Compound & Symmetry & System & Functional & Remark & Result \\
\hline
GaAlO3 & R32, #155 & neutral interstitial F atom, 40-atom cell & RPBE & - & total spin magnetic moment of the cell 1 μB; maximum atom-resolved spin moment 0.240 μB \\
triclinic dimagnesium diborate & - & Ga incorporated on the Mg sublattice (site 2 of 2), 12.5% Ga & HSE06 hybrid DFT & doubtful & total spin magnetic moment of the cell 0.000 μB; maximum atom-resolved spin moment 0.000 μB \\
disodium sulfate-V & - & Pt incorporated on the Na sublattice, 1 in 8 & r2SCAN meta-GGA & - & total spin magnetic moment of the cell 0.999 μB; maximum atom-resolved spin moment 0.802 μB \\
AlAs (aluminium arsenide) & - & neutral vacancy on the As sublattice, 32-atom cell & revPBE+D3(BJ) & - & total spin magnetic moment of the cell 0.992 μB; maximum atom-resolved spin moment 0.045 μB \\
Zn2SiO4 (zinc orthosilicate) & I-42d, #122 & Ag incorporated on the Zn sublattice, 1 in 8 & PBE+D3 & - & total spin magnetic moment of the cell 1 μB; maximum atom-resolved spin moment 0.383 μB \\
ordered Na0.25Li0.75H2N & I-4, #82 & neutral vacancy on the Li sublattice (4-fold site), 32-atom cell & vdW-DF-cx & - & total spin magnetic moment of the cell 1 μB; maximum atom-resolved spin moment 0.140 μB \\
ordered Ga0.5Al1.5O3 & R3, #146 & Hg incorporated on the Al sublattice (site 3 of 3), 1 in 12 & revPBE+D3(BJ) & - & total spin magnetic moment of the cell 1 μB; maximum atom-resolved spin moment 0.176 μB \\
HfSnS4 & P3m1 & As substituting for S (site 1 of 4), 1 in 16 & r²SCAN+rVV10 & doubtful: the moment doesn't fit the electron count, so bands are partly filled on this k-mesh & total spin magnetic moment of the cell 0.556 μB; maximum atom-resolved spin moment 0.132 μB \\
CoSb3 & Im-3 & Ni substituting for Co, 25% Ni & DFT-LDA & doubtful & total spin magnetic moment of the cell 0.000 μB; maximum atom-resolved spin moment 0.000 μB \\
CdI2-type MgBr2 & P-3m1 & In substituting for Mg, under -0.5% of biaxial strain in the (0001) plane, 11.1% In & PBEsol+D3 & doubtful & total spin magnetic moment of the cell 0.481 μB; maximum atom-resolved spin moment 0.198 μB \\
Sr2NiMoO6 & I4/m & In substituting for Ni, 1 in 4 & DFT (PBEsol) & - & total spin magnetic moment of the cell 5 μB; maximum atom-resolved spin moment 1.449 μB \\
GaP (gallium monophosphide) & R-3m, #166 & neutral vacancy on the P sublattice, 28-atom cell & DFT-LDA & doubtful & total spin magnetic moment of the cell 0.000 μB; maximum atom-resolved spin moment 0.000 μB \\
Cd2Sn3O8 & C2/m & neutral Cd-on-Sn antisite (site 2 of 2), 26-atom cell & MS2 & - & total spin magnetic moment of the cell 2 μB; maximum atom-resolved spin moment 0.245 μB \\
Sn3SiC4 & P-43m & neutral Si vacancy, 32-atom cell & DFT (PBE) & doubtful: the moment doesn't fit the electron count, so bands are partly filled on this k-mesh & total spin magnetic moment of the cell 2.889 μB; maximum atom-resolved spin moment 0.661 μB \\
Hf2GeSiO8 & I-4m2 & N substituting for O (next to 1 Si), 3.12% N & vdW-DF & - & total spin magnetic moment of the cell 1 μB; maximum atom-resolved spin moment 0.805 μB \\
Ba2FeNbO6 (barium ferroniobate) & P4/mmm, #123 & Cl incorporated on the O sublattice (next to 1 Fe and 1 Nb), 16.7% Cl & HSE06 hybrid DFT & not the ground state & total spin magnetic moment of the cell 4.08 μB; maximum atom-resolved spin moment 3.859 μB \\
ordered Li3OCl0.5Br0.5 & P4/mmm, #123 & Ni incorporated on the Li sublattice (site 2 of 3), 1 in 18 & DFT (PBEsol) & - & total spin magnetic moment of the cell 1 μB; maximum atom-resolved spin moment 0.707 μB \\
CdMnTe2 & Cm & neutral Te interstitial, 32-atom cell & DFT-LDA & - & total spin magnetic moment of the cell 0.000 μB; maximum atom-resolved spin moment 4.443 μB \\
GaAl2N3 & P3m1, #156 & S incorporated on the N sublattice (site 5 of 6), 1 in 24 & DFT-LDA & doubtful & total spin magnetic moment of the cell 0.000 μB; maximum atom-resolved spin moment 0.000 μB \\
Li2CdSnS4 & Pmn21, #31 & As incorporated on the S sublattice (site 2 of 3), 1 in 16 & mBJ & - & total spin magnetic moment of the cell 1 μB; maximum atom-resolved spin moment 0.427 μB \\
Na2PdC2 & P-3m1 & neutral C vacancy, 30-atom cell & DFT (PBE) & - & total spin magnetic moment of the cell 2 μB; maximum atom-resolved spin moment 0.923 μB \\
Ga2CS & P3m1, #156 & neutral vacancy on the Ga sublattice (4-fold site), under +2% of biaxial strain in the (0001) plane (on the ordered crystal's own axes), 36-atom cell & rSCAN & doubtful: the moment doesn't fit the electron count, so bands are partly filled on this k-mesh & total spin magnetic moment of the cell 2 μB; maximum atom-resolved spin moment 0.352 μB \\
InGaAl2N4 & P-42m & Pb substituting for Ga, 1 in 4 & MS2 & - & total spin magnetic moment of the cell 0.926 μB; maximum atom-resolved spin moment 0.093 μB \\
SnSi3C4 & P3m1 & neutral Si vacancy (site 2 of 3), under -1.5% of biaxial strain in the (0001) plane (on the ordered crystal's own axes), 32-atom cell & r2SCAN meta-GGA & - & total spin magnetic moment of the cell 0.062 μB; maximum atom-resolved spin moment 0.011 μB \\
RbCOF3 (rubidium trifluoromethanolate) & P21/c, #14 & N incorporated on the O sublattice, 1 in 4 & DFT (PBE) & - & total spin magnetic moment of the cell 1 μB; maximum atom-resolved spin moment 0.567 μB \\
ordered W0.25Mo0.75Se0.5Te1.5 & P3m1, #156 & Sb incorporated on the W sublattice, 1 in 4 & rVV10 & doubtful & total spin magnetic moment of the cell 1 μB \\
cubic SrTiO3 & Pm-3m & neutral Sr vacancy, 40-atom cell & DFT (PBE) & doubtful & total spin magnetic moment of the cell 0.118 μB; maximum atom-resolved spin moment 0.006 μB \\
β-trisilicon tetranitride & - & neutral vacancy on the N sublattice (site 1 of 2), 28-atom cell & DFT (PBE) & doubtful & total spin magnetic moment of the cell 0.999 μB \\
B5NP4 & Cm, #8 & neutral vacancy on the P sublattice (site 1 of 4), 30-atom cell & DFT (PBEsol) & doubtful & total spin magnetic moment of the cell 0.025 μB; maximum atom-resolved spin moment 0.007 μB \\
Al5B2P7 & Cm, #8 & neutral vacancy on the P sublattice (next to 2 B), 28-atom cell & PBEsol+D3(BJ) & doubtful & total spin magnetic moment of the cell 0.380 μB; maximum atom-resolved spin moment 0.102 μB \\
cadmium gallium oxide spinel & - & neutral vacancy on the Cd sublattice, 28-atom cell & PBE+D3(BJ) & - & total spin magnetic moment of the cell 2 μB; maximum atom-resolved spin moment 0.276 μB \\
Ni6MnO8 & R-3m & neutral Mn-on-Ni antisite (site 2 of 2), 30-atom cell & DFT (PBE) & doubtful & total spin magnetic moment of the cell 3 μB \\